With hybrid DFT (HSE06), we obtain for a neutral Li vacancy (site 1 of 2) in Li2CaThTe4 (P2/m) (32-atom cell) a calculated largest gap near E_F of 1.549 eV and a calculated occupied-unoccupied gap of 0.000 eV.
Calculations on Sb substituting for Nb (site 3 of 3) in Ti2Nb4N3 (Cm) (1 in 12) with hybrid DFT (HSE06) yield an energy of substitution of 3.86 eV.
With DFT (r2SCAN), we obtain for a (001) slab of manganese disilicide (slab thickness of about 15 Å) a magnetic moment per atom of 0.56 μB per atom.
With hybrid DFT (HSE06), we obtain for the (0001) surface of titanium digermanide (P6222) (t_film = 11.3 Å) an electron work function of 4.10 eV.
With DFT-PBEsol, we obtain for the (101) surface of VMo4Si3 (I4/mcm) (8.6 Å film) a surface energy γ of 2.69 J/m².
With DFT (r2SCAN), we obtain for the (0001) surface of Au2Bi3 (P63/mmc) (t_film = 20.0 Å) a surface energy γ of 0.47 J/m².
With PET-OMAD-S (machine-learned potential), we obtain for a copper substitutional on gallium in Pt4GaSi (P4/mmm) (1 out of 4) an energy of substitution of 1.85 eV.
With HISS, we obtain for zirconium on a lattice site (12-fold site) in A15 wolfram (1 out of 32) an average DOS within approximately ±0.4 eV of the Fermi level of 0.342 states/eV per atom.
With hybrid DFT (HSE06), we obtain for Sc3C (Immm) an average DOS within approximately ±0.4 eV of the Fermi level of 0.790 states/eV per atom, an arithmetic mean of the Voigt and Reuss shear moduli of 50.20 GPa, a Hill Young's modulus E_H of 122.6 GPa, a Voigt-Reuss-Hill Poisson ratio ν_VRH of 0.221, an aggregate compressional wave velocity V_P of 6.709 km/s and a shear sound speed (polycrystalline) of 4.014 km/s.
With hybrid DFT (HSE06), we obtain for a neutral boron interstitial defect in Pd4Ga3Ge (R3) (relative to the pure elements, supercell of 32 atoms) (remark: doubtful: it includes the strain energy of another functional's geometry) a defect formation energy of 3.11 eV.
With r²SCAN+SOC, we obtain for the (11-20) surface of LaZnAsN (R3m) (4.0 Å film) an electron work function of 3.97 eV.
Calculations on a neutral La vacancy in LaCu2Al3 (P6/mmm) (72-atom cell, from the pure elements) with r²SCAN+SOC (remark: doubtful: it includes the strain energy of another functional's geometry) yield a defect formation energy of 4.24 eV.